Computed values

Al$_3$Sc intermetallic (space group Pm$\bar{3}$m) (L12 structure, in compression along [100], other stresses relaxed) was studied in r2SCAN meta-GGA, where its lateral strain normal to both the load axis and [010] at 0.8% axial compression equals 0.1 %, its lateral strain normal to both the load axis and [010] at 2% axial compression equals 0.4 %, its lateral strain normal to both the load axis and [010] at 4% axial compression equals 0.8 %, its lateral strain normal to both the load axis and [010] at 6% axial compression equals 1.3 %, its lateral strain normal to both the load axis and [010] at 8% axial compression equals 2.0 % and its lateral strain normal to both the load axis and [010] at 10% axial compression equals 2.8 %.
A Zn atom (bonded to 4 O at 1.93 to 2.05 Å) in amorphous InZnO_x (In/Zn = 5/1) (defect-free, quenched sample 3) was studied in r2SCAN with semicore states (remark: such values missed their lab check; a learned potential made the glass), where its electric quadrupole interaction constant C_Q(⁶⁷Zn) equals 21.9 MHz.
Within DD-r2SCAN, N on O's site next to Sc on Hf's site in HfO2 (space group Pca21) (in its lowest form at each charge) (remark: the supercell may bias an open shell's anisotropy; not checked against measurements) is found to have a slope of defect formation energy vs. (001) biaxial tensile strain, charge state +3, Fermi level at VBM of -137 meV/% and a dE^f/dε under [100] uniaxial tension, charge state +3, E$_F$ = E$_V$ of -66 meV/%.
the aqueous conversion of [Ru(C2H7NO)2(H2O)2]²⁺ (octahedral, singlet, ligand bound by 2 alcohol OH and 2 amine N, protonated at coordinated alcohol O ×2) to [Ru(C2H7NO)2(H2O)3]²⁺ (octahedral, singlet, ligand bound by 1 alcohol OH and 2 amine N, protonated at alcohol O and coordinated alcohol O) (balanced by liquid water; ligand, in any protonation state: ethanolamine) was studied in PBE0-D3(BJ)/SMD//B3LYP-D4 with no outer waters (remark: not checked against measurements), where its change in standard Gibbs free energy at 25 °C equals 13.6 kJ/mol.
The reaction Pd* + 2 Cl* + CH3CN(g) → Pd vacancy + PdCl2(CH3CN)(g) at a top Pd atom (originally bonded to 4 Cl) on α-PdCl$_2$(110) (1.55 nm² cell) was studied in r2SCAN+rVV10 (remark: not checked against measurements), where its overall reaction energy per atom removed equals 3.90 eV.
a (0001)-cut slab of B4 (wurtzite, P63mc) GaN with 6 cationic layers and vacuum on both sides (2×2 cell, with 1 × (Cl⁻ added on the positive face and H⁺ added on the negative face) per 35 Å² cell) was studied in r2SCAN+rVV10 (remark: not checked against measurements; unsure, as the film's gap is nearly or fully closed in r2SCAN+rVV10; without spin, though a triplet is lower in r2SCAN+rVV10; includes the effect of the field from its faces' net charge; it may have no barrier to the lower form; only metastable), where its slab energy in excess of the bulk crystal and free HCl at 0 K, divided by the total area of both surfaces equals 2.169 J m-2, its E$_{rel}$ (refs. bulk P63mc WZ and free HCl, 0 K) equals 396.4 meV per cation, its adsorption energy ΔE$_{ads}$ of HCl on the bare slab, normalized per pair of surface charges added (negative if stabilizing) equals -5.863 eV and its E − E$_{min}$ (E$_{min}$: lowest energy found for this film) equals 67 meV per cation.
Within harmonic transition-state theory on optB88-vdW//rev-vdW-DF2, the elementary step CH$_3$CH$_2$I(ads) → CH$_2$CH$_2$I(ads) + H(ads) on Mo(110) at a toluene precoverage of 1.1 nm⁻² (1.75 nm² cell) (remark: the same calculation in rev-vdW-DF2 missed its lab check on clean surfaces' barriers; the path may rise further; only an estimate, as no saddle converged; further bonds break past the saddle) is found to have a decadic logarithm of the forward rate coefficient in s⁻¹ at 200 °C of 10.8, a decadic logarithm of the forward rate coefficient in s⁻¹ at 300 °C of 11.0 and a decadic logarithm of the forward rate coefficient in s⁻¹ at 400 °C of 11.2.
Within rev-vdW-DF2, the reaction Ti(CH3NCH2)(N(CH3)2)Cl2* → Ti(N(CH3)2)Cl2* + CH3NCH2* on Si/Ti-terminated Ti5Si3(0001) (remark: the program warned about an electronic state) is found to have a length of the breaking Ti-N bond in the transition state of 2.65 Å, a magnitude of the imaginary frequency at the transition state in the rigid-slab approximation of 101 1/cm, a net QTAIM charge on the adsorbate in the transition state of -1.13 e and a zero-point vibrational energy correction to the forward reaction barrier of -0.02 eV.
Within HSE06 hybrid DFT, Zr$_{Si}$-Zr$_{Si}$ in alpha-quartz SiO$_2$ (space group P3$_2$21) (net spin 1 μB at charge +1 and 0 μB at charge 0) (remark: it has rearranged away from the named sites; the pair isn't bound at some charges; one vibration describes it poorly; from an extrapolated curve; such barriers missed their lab check, and real ones can be far lower) is found to have a classical hole capture barrier at charge 0 from the configuration coordinate diagram of 0.24 eV and a Marcus barrier for hole capture in charge state 0 of 0.19 eV.
Within rev-vdW-DF2, HCOO adsorbed on Ru(0001) precovered with 5.9 Cl per nm² (1.02 nm² cell) is found to have a shortest O-Ru distance (adsorbate O, surface Ru) of 2.10 Å, an O–C bond length in the adsorbate of 1.27 Å and a C–H bond length in the adsorbate of 1.10 Å.
A C atom (bonded to 2 C and F, and to Zr of the surface) of intact adsorbed hexafluorobutadiene on monoclinic ZrO$_2$($\bar{1}$11) hydroxylated to 4.5 bridged OH groups/nm² (coverage 0.75 per nm²) was studied in r2SCAN on r2SCAN+rVV10 geometries, where its ground-state q$_{Bader}$(C) equals 0.29 e, its Bader charge of C with the core hole (hole charge included) equals -0.52 e and its screening electrons gained by the adsorbate with the core hole (Bader count, which overstates charge transfer) equals 0.30.
Within r2SCAN+rVV10 on rescaled r2SCAN geometries, S interstitial migration in ruthenium oxide RuO$_2$ (space group P4$_2$/mnm) (remark: not checked against measurements; run without spin, though r2SCAN would give the crystal moments; a lower path may have been missed) is found to have a migration energy for three-dimensional diffusion excluding zero-point energy of 1.68 eV and an energy barrier to diffusion in 3D with zero-point vibrational energy from r2SCAN of 1.61 eV.
Within RPBE at r2SCAN's lattice, V$_{Cd}$-H$_{i}$ in sphalerite-type CdTe (charge -1, C3v symmetry, local vibrational mode: the highest of 2, mainly a stretch of Te-H) is found to have a harmonic vibrational frequency (64-site supercell, single k-point) of 1989 1/cm.
Within r2SCAN on r2SCAN+rVV10 geometries, a surface Y atom (bonded to 5 O, and to S of the adsorbate; 0.9 Å below the adsorbate-free surface's top heavy atom; one of 3 alike) beside reacted EtSH (split into C2H5S (on Y) and H (on O)) on bare bixbyite Y2O3(111) (coverage 0.52 per nm²) (remark: other products may be lower) is found to have a ground-state q$_{Bader}$(Y) of 2.19 e, a Bader charge of Y with the core hole (hole charge included) of 2.48 e and a range of initial-state Y 3d5/2 core-level shifts among like atoms (max − min) of 0.24 eV.
An O atom (bonded to 3 Rh of the surface) of the adsorbed product of the step OMe* → O* + CH3* (earlier: OMe is adsorbed alone) on bare Rh(111) (coverage 1.01 per nm²) was studied in PBEsol ΔSCF on r2SCAN+rVV10 geometries (remark: the product may have lower forms), where its O 1s BE (vs. E$_F$, one-point calibration to experiment) equals 530.12 eV.
Zr substituting for Ag at the (111) coherent twin boundary in Ag (space group Fm$\bar{3}$m) was studied in r2SCAN (VASP), where its Bader charge on Zr at the site closest to the fault plane equals 1.6 e, its distance from Zr on the site closest to the fault plane to its nearest Ag neighbor equals 2.925 Å, its distance of the Zr atom from its nominal position when occupying the site nearest the fault plane equals 0.00 Å, its Bader charge of Zr far from the fault equals 1.6 e, its distance from Zr to its nearest Ag neighbor in the bulk-like region far from the fault equals 2.923 Å and its Zr off-site displacement (far from the fault plane) equals 0.00 Å.
rocksalt-structured ZnO with substitutional Zr (4.17% of cation sites) and charge-compensating cation vacancies (4.17% of cation sites) (stress-free, one quasi-random Zn44Zr2O48 cell) was studied in HSE06 on r2SCAN+rVV10 geometries (remark: the same calculation in r2SCAN+rVV10 missed its lab check), where its total energy relative to the wurtzite structure equals 177.0 meV per formula unit.
ZrO$_2$ in the antipolar Pbca structure, dual-substituted on the cation sublattice with 3.12% La and 3.12% V (stress-free, one quasi-random Zr30LaVO64 cell) was studied in r2SCAN+rVV10, where its volume per cation equals 33.81 Å³.
Within ωB97M-V//ωB97X-D3(BJ), the gas-phase ligand exchange InCl3 + SiF4 → InCl2F + SiClF3 (remark: not checked against measurements) is found to have a Δ$_r$H(298 K) of 108.3 kJ/mol, a Gibbs free energy change for the reaction at 100 °C and 1 bar of 99.2 kJ/mol, a Gibbs free energy change for the reaction at 200 °C and 1 bar of 96.6 kJ/mol, a Gibbs free energy change for the reaction at 300 °C and 1 bar of 93.9 kJ/mol and a Gibbs free energy change for the reaction at 400 °C and 1 bar of 91.2 kJ/mol.
Within r2SCAN with semicore states, a Ga atom (bonded to 4 O at 1.82 to 1.91 Å) in amorphous In-Ga oxide (In:Ga = 1:5) (defect-free, quenched sample 4) (remark: such values missed their lab check; a learned potential made the glass; the sign means little, as η is near 1) is found to have a gallium-71 quadrupolar coupling C_Q of 24.7 MHz.
Within DFT (PBEsol), diffusion of the interstitial Cu along the Σ13 (31-40) twin boundary in WC-type TaN (remark: not checked against measurements) is found to have an activation energy for migration along [0001] of 2.34 eV and an activation energy for migration along [5$\bar{7}$20] of 8.04 eV.
a wurtzite Al$_{0.67}$Sc$_{0.33}$N(0001) film sandwiched between two W(110) electrodes under short-circuit boundary conditions (8 cation planes thick, ordered alloy with zigzag chains of the rarer cation, bcc W strained to fit the film, abrupt single-domain model, with 2/3 N added for each outermost cation at its top interface, polarized away from the top interface) was studied in TASK on r2SCAN+rVV10 geometries (remark: not checked against measurements; an electrode reconstructed), where its normal component of the electric field within the film (negative if directed against the polarisation) equals -3.2 MV/cm.
Within rev-vdW-DF2//r2SCAN+rVV10, W(NtBu)2(NMe2)2 adsorbed on Si(100)-(2×1), with one NH2 and one H on each dimer, and every NH2 on the same side of the row (coverage 0.42 per nm², intact) (remark: not checked against measurements) is found to have an E$_{ads}$ (negative for stable adsorption) of -0.69 eV.
Within r2SCAN+rVV10 with HSE06 band edges, As$_{i}$ in ordered Ga$_{0.5}$Al$_{0.5}$Sb (space group P$\bar{4}$m2) (an ordered alloy) (remark: a lower state may be missing; a charge may not be stable) is found to have a ZPL position for hole capture by a center of charge -1 of 0.55 eV, a d$_{FC}$ (hole capture, initial charge state -1) of 0.13 eV, an average phonon energy ⟨ħω⟩ for hole trapping at a defect of charge -1 of 22 meV, a lower limit of the Huang-Rhys parameter for hole capture at q = -1 of 5.7, a classical hole capture barrier (q = -1) of 0.36 eV and a PL FWHM (300 K, hole capture, initial charge -1) of 0.20 eV.